Calculated properties

Calculations on the potassium magnesium antimonide KMg₄Sb₃ (P4/mmm) (at 2 GPa) with MACE-MPA-0 (machine-learned potential) (remark: without LO-TO splitting) yield a highest zone-center phonon of 259 cm⁻¹. Calculations on ordered Cs₀.₅Rb₀.₅CdSb (P4mm) with PET-MAD-S 1.6 (machine-learned potential) yield a formation energy of -0.53 eV per atom. Calculations on ordered Ba₀.₅Sr₀.₅NbO₃ (Fm3̄m) (at 10 GPa) with r2SCAN yield a volume of 12.8 Å³ per atom. With r2SCAN, we obtain for Cu₂In intermetallic (R3m) a density of 8.600 g/cm³, a mean distance to the nearest neighbour of 2.571 Å, a lattice constant a of 2.975 Å, a lattice constant c of 18.29 Å and a mean distance from the Cu site to its 12 nearest neighbours of 2.796 Å. Calculations on TiP-type molybdenum monocarbide (at 8 GPa) with SCAN+rVV10 yield a density of states within about 0.2 eV of the Fermi level of 0.317 states/eV per atom. Calculations on the hafnium titanium silicide HfTiSi (I4/mmm) with GAM yield a density of states within about 0.2 eV of the Fermi level of 0.781 states/eV per atom, a Drude plasma energy (mean over directions) of 4.053 eV, a Drude plasma energy (in the basal plane) of 4.103 eV, a Drude plasma energy (along c) of 3.952 eV, a resistivity times mean free path, ρλ (mean over directions) of 11.38 10⁻¹⁶ Ω m² and a resistivity times mean free path, ρλ (in the basal plane) of 10.92 10⁻¹⁶ Ω m². With r2SCAN, we obtain for Zr₃PdPt₂Zn₃In₃ (Imm2) (at 20 GPa) a density of states within about 0.4 eV of the Fermi level of 0.318 states/eV per atom. Calculations on YScCu₄ intermetallic (C2/m) with HSE06 yield a density of states within about 0.2 eV of the Fermi level of 0.335 states/eV per atom. With PBEsol, we obtain for TlCdInBr6 (P312) an elastic constant C33 of 15.87 GPa, an elastic constant C44 of 7.76 GPa, a Poisson's ratio (Hill average) of 0.340, a longitudinal speed of sound in a polycrystal of 2.295 km/s, a transverse speed of sound in a polycrystal of 1.130 km/s and an elastic Debye temperature of 117.0 K. When unstrained Mo3Ru (A15, Pm-3n) is measured, the band gap is 0 eV (a metal, no gap). Calculations on Mo₃Ru intermetallic (Immm) (on the lattice of Nb3Ru) with r²SCAN+SOC yield a calculated band gap of 0.00 eV. Calculations on ordered Cd₀.₆Mg₀.₄Se (R3m) (+3.6% shear strain between [1-100] and [11-20]) with LAK yield a calculated smallest direct gap of 1.765 eV. Calculations on La4O (Pm-3m) with r2SCAN yield a volume of 28.1 Å³ per atom.